Simulation summary

Task: estimate the HSE06 result for a Fe dopant on an Al site in alpha-Al2O3 (space group R-3c) (+1 charge state, S = 1, near-C1 symmetry).
Answer: sum of Al atomic spin populations 0.02 electrons, sum of Fe atomic spin populations 2.01 electrons and sum of O atomic spin populations -0.03 electrons

Q: What does PBEsol on HSE06 geometries give for a vacant N site next to H at an interstitial site in Al1 N1 (+1 charge state, S = 1/2, symmetry close to C1) (remark: this charge is never the stable one)?
A: The sum of Al atomic spin populations is 0.55 electrons, the sum of H atomic spin populations is 0.19 electrons and the sum of N atomic spin populations is 0.26 electrons.